Computed values

Ta(NtBu)(NEt2)3 adsorbed on Si(111), with one CH3 on each top Si atom, coverage 0.65 per nm², intact by r2SCAN+rVV10 => min. nonbonded d(H···H), adsorbate-surface 2.24 Å
Si(OEt)4 adsorbed on θ-TaN(0001), with a full layer of NH in the places of the next N, undissociated, 1.12 molecules/nm² by r2SCAN+rVV10 (remark: an idealized termination) => min. nonbonded d(H···H), adsorbate-surface 2.05 Å